Computed values

crystal, symmetry, method, remark, bulk modulus B [GPa]
RbCo2Se2, No. 139, r²SCAN, doubtful: it relaxed to a cell whose proportions differ from the given one's by over 8%, 40
SrLaPd2As2, No. 164, SevenNet-0 (machine-learned potential), -, 70
Ti6CoNi2Pd3, No. 65, EAM (force field), doubtful: it relaxed to a cell whose proportions differ from the given one's by over 8%, 127
ordered ZrSi0.25Ge1.75, No. 8, GGA-PBEsol, -, 121